We ran DFT-LDA on InGa3Te3Se (#156) (under biaxial strain of -0.75% in the (0001) plane) and found that its mean atomic volume is 28.4 Å³ per atom.
When Sr2K2NiO2Te2 (#139) is calculated with HISS (remark: not the ground state), the theoretical band gap Eg is 2.03 eV.
We ran vdW-DF3-opt2 on LiSb3O4Cl2 (Amm2) (+1% biaxial strain in the (100) plane) and found that its strain energy Es is 1.263 meV/atom and its direction-averaged in-plane stress σip (positive for tension) is 1.330 GPa.
When SrLaRu2Ge2 (#99) is calculated with PET-OMAD-S (machine-learned potential), the mean atomic volume is 21.9 Å³ per atom.